Simulation summary

crystal  symmetry  system  method  result
NaO$_{6}$Pb$_{2}$Ru  No. 146  -  DFT (r2SCAN)  density of states within about 0.2 eV of the Fermi level 0.245 states/eV per atom; spin polarisation near the Fermi level -49.12 %; largest spin moment on one atom 1.220 μB
CrPtRh$_{2}$  No. 12  -  BLYP  density of states within about 0.4 eV of the Fermi level 1.120 states/eV per atom; spin polarisation near the Fermi level 40.15 %; largest spin moment on one atom 2.151 μB
Nb$_{3}$Pd  No. 65  -  PET-MAD-S 1.6 (machine-learned potential)  energy of formation -0.14 eV per atom
LaLiSTe  No. 166  +1.5% biaxial strain in the (10-10) plane  hybrid DFT (HSE06)  lowest optical phonon at the zone centre (negative if imaginary) 52.58 cm⁻¹